Sc2BiP (P63/mmc); r2SCAN+rVV10; computed band gap 0.00 eV
LaMg₃Rh (P2₁/m); DFT-r2SCAN; computed band gap 0.00 eV